Simulation summary

With DFT (r2SCAN), we obtain for HfTi3Nb2 intermetallic in C2/m a DOS at EF with SOC of 1.29 per eV per atom and a cohesive energy per atom with spin-orbit coupling (SOC) of 5.37 eV per atom.

Calculations on TiTa2AlC2 (titanium tantalum aluminum carbide) in P63/mmc with DFT (r2SCAN) yield a DOS at EF with SOC of 0.22 per eV per atom and a cohesive energy per atom with spin-orbit coupling (SOC) of 7.19 eV per atom.

Calculations on ScAu3 intermetallic in I4/mmm with DFT (r2SCAN) yield a DOS at EF with SOC of 0.39 per eV per atom.

With DFT (r2SCAN), we obtain for PrNi2Sn2 intermetallic in I4/mmm a DOS at EF with SOC of 0.68 per eV per atom.